Computed values

r2SCAN meta-GGA gives AgCuGeSe₃ in Cc a bulk modulus divided by modulus of rigidity of 2.85, a vl of 3.91 km/s, a S-wave velocity VS of 1.91 km/s, an average elastic wave velocity vm of 2.15 km/s, a Debye temperature of 223 K and a minimum lattice thermal conductivity of 0.52 W/m-K.
r2SCAN+rVV10 predicts that Fr₂RbBr₃ in P3̄m1 has a Bader volume averaged over Fr sites of 46.0 Å³, a Bader volume averaged over Rb sites of 30.3 Å³ and a Bader volume averaged over Br sites of 48.6 Å³.
r2SCAN meta-GGA gives HfZr2Ni2Pd2As4 in Pm a ħω_p of 0.99 eV, a √⟨v_F²⟩ of 2.38 ×10⁵ m/s, an electrical resistivity times electron MFP of 127 ×10⁻¹⁶ Ω m², an ωp,min of 0.75 eV, a maximum plasma frequency of 1.13 eV and a best-axis ρλ of 90.9 ×10⁻¹⁶ Ω m².
r2SCAN meta-GGA gives HfPt5Zn4 in P4/mmm a DOS(EF) (with SOC) of 0.40 per eV per atom and a binding energy per atom relative to free atoms (SOC included) of 4.43 eV atom⁻¹.
r2SCAN+rVV10 gives Sr2PuCl8 in C2/m an E above hull of 51 meV atom⁻¹, a cohesion energy of 4.17 eV atom⁻¹, a crystal density of 3.67 g/cm³ and a ΔEf with SOC of -2.535 eV atom⁻¹.
r2SCAN meta-GGA gives UCuP₂ in I4/mmm a reflectivity (450 nm) of 49 %, a reflectivity (550 nm) of 50 %, a reflectivity (633 nm) of 51 % and a reflectivity (650 nm) of 52 %.
r2SCAN+rVV10 gives C₉H₁₄N₃O₁₀S₃Tb in P1̄ a conduction-band effective mass of 12.00 m_0.
r2SCAN meta-GGA predicts that Ba2InAl in Imm2 has an ε′(633 nm) of 4.3 and an imaginary relative permittivity (2nk) at 633 nm of 15.
r2SCAN meta-GGA gives Rb₃ScCr₂S₆ in C2/m a Bader volume averaged over Rb sites of 25.2 Å³, a Bader volume averaged over Sc sites of 10.2 Å³, a Bader volume averaged over Cr sites of 10.3 Å³ and a Bader volume averaged over S sites of 27.3 Å³.
r2SCAN meta-GGA predicts that Sc2Rh2In3 in C2/m has a Bader volume averaged over Sc sites of 12.1 Å³, a Bader volume averaged over Rh sites of 24.1 Å³ and a Bader volume averaged over In sites of 22.1 Å³.
r2SCAN+rVV10 predicts that C₇H₆ClNS in P1̄ has a magnitude of CQ(S) of 31.5 MHz, a highest NQR transition frequency for S of 17.7 MHz, an EFG Vzz (Cl) of 34.7 ×10²¹ V/m², an asymmetry parameter η of the Cl EFG tensor of 0.11, a magnitude of CQ(Cl) of 68.5 MHz and a highest NQR transition frequency for Cl of 34.3 MHz.
r2SCAN meta-GGA predicts that Yb₇Al₅Ge₈ in C2/m has a per-atom electron population of the occupied Ge(4s) states of 1.2, a mean energy of the filled germanium 4s states measured from the Fermi level of -8.73 eV, a per-atom electron population of the occupied Ge(4p) states of 2.9 and a mean energy of the filled germanium 4p states measured from the Fermi level of -2.81 eV.